{"formula": "SrAu2Al", "sg": "R-3m", "case": "on the lattice of SrPt2Al", "xc": "DFT (r2SCAN)", "DOS within ~0.2 eV of EF [states/eV per atom]": 0.458, "average band velocity magnitude at EF [10⁵ m/s]": 7.571, "Drude plasma energy ħω_p averaged over directions [eV]": 6.368, "intraband plasma frequency ωp (E ∥ ab) [eV]": 7.569, "direction-averaged ρλ [10⁻¹⁶ Ω m²]": 11.27, "bulk resistivity × MFP, basal plane [10⁻¹⁶ Ω m²]": 8.162}
{"formula": "AgAu3Ca4P4", "sg": "Imm2, no. 44", "xc": "DFT (r2SCAN)", "ΔEf [eV per atom]": -0.97}
{"formula": "SrAuZn2Sn", "sg": "Imm2", "xc": "PET-MAD-S 1.6 (machine-learned potential)", "Hill shear modulus [GPa]": 23.52, "VRH Young's modulus [GPa]": 62.33, "νH": 0.325, "longitudinal sound velocity vl (polycrystalline) [km/s]": 3.389, "transverse sound velocity vt of the polycrystalline aggregate [km/s]": 1.725, "Debye temperature ΘD from the average sound velocity [K]": 204.0}
{"formula": "Sr2SSe", "sg": "R3m", "xc": "DFT (PBEsol)", "lowest ω_opt(Γ) (< 0 if imaginary) [1/cm]": 94.79, "directionally averaged lattice thermal conductivity κL at 300 K [W/m-K]": 4.636, "lattice thermal conductivity κ⊥ (normal to c) at 300 K [W/m-K]": 4.855, "c-axis lattice thermal conductivity at 300 K [W/m-K]": 4.199, "κl,avg (300 K, no isotope scattering) [W/m-K]": 4.715}
{"formula": "InO12Sc7", "sg": "Pm, no. 6", "xc": "DFT (PBEsol)", "lowest ω_opt(Γ) (< 0 if imaginary) [1/cm]": 13.97, "relative permittivity εr (electronic contribution, averaged over directions)": 5.631, "mean long-wavelength refractive index": 2.373}
{"formula": "BaNa2Y", "sg": "P4/mmm, no. 123", "xc": "DFT (PBEsol)", "calculated VBM–CBM gap [eV]": 0.00}
{"formula": "CuHf2Mo", "sg": "P4/mmm, no. 123", "xc": "TM", "DOS within ~0.2 eV of EF [states/eV per atom]": 0.871, "average band velocity magnitude at EF [10⁵ m/s]": 4.006}
{"formula": "AlGaIn2S4", "sg": "C2, no. 5", "xc": "AM05", "remark": "doubtful: it relaxed to a cell whose proportions differ from the given one's by over 8%", "ΔEf [eV per atom]": -0.62}
{"formula": "TaWMoAs3", "sg": "R3", "xc": "hybrid DFT (HSE06)", "remark": "without LO-TO splitting", "highest optical phonon frequency at Γ [1/cm]": 281}
{"formula": "Cl4CsMgRb", "sg": "I4mm, no. 107", "xc": "DFT (PBEsol)", "total (electronic + ionic) dielectric constant": 7.6}
{"formula": "Hg7S2Se3Te2", "sg": "R3m, no. 160", "xc": "PET-OMAD-S (machine-learned potential)", "c44 [GPa]": 11.06, "νH": 0.380, "longitudinal sound velocity vl (polycrystalline) [km/s]": 2.847, "transverse sound velocity vt of the polycrystalline aggregate [km/s]": 1.251, "Debye temperature ΘD from the average sound velocity [K]": 136.3}
{"formula": "CsTl2BiF6", "sg": "R3", "xc": "HISS+SOC", "volume per atom [Å^3/atom]": 23.0}
{"formula": "GeNiO3", "sg": "R-3, no. 148", "xc": "hybrid DFT (HSE06)", "ΔEf [eV per atom]": -1.64}
{"formula": "GeSi", "sg": "Pmna, no. 53", "xc": "DFT (PBEsol)", "highest phonon frequency at q = 0 for the cell used in the calculation [1/cm]": 487.4}
{"formula": "Al3PtSr", "sg": "I4mm, no. 107", "xc": "DFT-LDA", "DOS within ~0.2 eV of EF [states/eV per atom]": 0.453}
{"formula": "AuZr3", "sg": "P4/mmm, no. 123", "xc": "DFT (r2SCAN)", "density [g/cm3]": 9.068, "average nearest-neighbor distance [angstrom]": 3.033, "length of lattice vector a [angstrom]": 3.233, "lattice constant c [angstrom]": 8.248, "mean distance between the zirconium site and the 14 closest atoms [angstrom]": 3.291}